monolayer TiNBr stacked on monolayer ZrNBr by r2SCAN+rVV10 → binding energy 12.12 meV/Å², spacing 3.472 Å, interface dipole 0.017 eV